Computed values

At the DD-RSH-CAM level, Be on La's site in hexagonal La2O3 (P-3m1) shows a d_NN(Be–O) at q = +3 of 1.61 Å, an off-center displacement of Be (charge state +3) of 0.99 Å, a d_NN(Be–O) at q = +2 of 1.61 Å, an off-center displacement of Be (charge state +2) of 1.00 Å, a d_NN(Be–O) at q = +1 of 1.58 Å and an off-center displacement of Be (charge state +1) of 1.09 Å.

According to r²SCAN, Be on Ta's site in ferroelectric LiTaO3 (R3c) (remark: this charge state isn't settled) has a d_NN(Be–O) at q = 0 of 1.59 Å, an off-center displacement of Be (charge state 0) of 0.82 Å, a d_NN(Be–O) at q = -3 of 1.58 Å and an off-center displacement of Be (charge state -3) of 0.84 Å.

At the DD-RSH-CAM level, a Be_Zr center in ordered Hf₀.₅Zr₀.₅O₂ (Cmmm, orthorhombic) shows a d_NN(Be–O) at q = +3 of 1.55 Å, an off-center displacement of Be (charge state +3) of 1.35 Å, a d_NN(Be–O) at q = +2 of 1.60 Å, an off-center displacement of Be (charge state +2) of 0.93 Å, a d_NN(Be–O) at q = -2 of 1.58 Å and an off-center displacement of Be (charge state -2) of 1.09 Å.